Compound	Space group	Case	Method	Remark	Result
monoclinic hafnium dioxide	-	silicon–tantalum defect pair (Si_{Hf}–Ta_{Hf}), charge 0, spin 1/2, about C1 symmetry, nucleus: O with 3 Hf at 2.06 to 2.14 Å, 2.72 Å from the atom with the most spin	DD-PBE0 on HSE06 geometries	-	Fermi contact hyperfine coupling a_iso of ¹⁷O -32.9 MHz; axial component of the ¹⁷O hyperfine tensor, (A∥ − A_iso)/2 -3.32 MHz; ¹⁷O quadrupole coupling constant -0.89 MHz; site spin magnetisation (Voronoi-cell integration) 0.039 electrons
ordered Hf₀.₅Zr₀.₅O₂	No. 7	tungsten on the hafnium site, polar orthorhombic phase, Hf and Zr in alternate (001) planes, charge +1, spin 1/2, about C1 symmetry, nucleus: O with 1 W at 2.03 Å, 1 Hf at 2.09 Å and 1 Zr at 2.20 Å, 2.03 Å from the atom with the most spin	r2SCAN on HSE06 geometries	in a test radical the isotropic part was over 25% off the all-electron value	Fermi contact hyperfine coupling a_iso of ¹⁷O -2.03 MHz; axial component of the ¹⁷O hyperfine tensor, (A∥ − A_iso)/2 -3.50 MHz
monoclinic zirconium oxide	-	chlorine–tantalum defect pair (Cl_{O}–Ta_{Zr}), charge 0, spin 1, on the O site with 3 Zr at a mean 2.09 Å, about C1 symmetry, nucleus: O with 1 Ta at 2.10 Å and 3 Zr at 2.14 to 2.27 Å, 2.1 Å from the atom with the most spin	DD-PBE0 on HSE06 geometries	-	Fermi contact hyperfine coupling a_iso of ¹⁷O 0.65 MHz; axial component of the ¹⁷O hyperfine tensor, (A∥ − A_iso)/2 -3.24 MHz; ¹⁷O quadrupole coupling constant -1.06 MHz; site spin magnetisation (Voronoi-cell integration) 0.092 electrons
alpha-aluminium oxide	-	silicon–zinc defect pair (Si_{Al}–Zn_{Al}), charge -1, spin 1/2, about C1 symmetry, nucleus: O with 1 Si at 1.74 Å and 3 Al at 1.89 to 2.08 Å, 1.74 Å from the atom with the most spin	HSE06 hybrid DFT	this charge is never the stable one	Fermi contact hyperfine coupling a_iso of ¹⁷O -106 MHz; axial component of the ¹⁷O hyperfine tensor, (A∥ − A_iso)/2 -8.00 MHz; site spin magnetisation (Voronoi-cell integration) 0.055 electrons; N_s↑ − N_s↓ in the atom's PAW sphere 0.011 electrons; integrated p spin density inside the atomic PAW sphere 0.033 electrons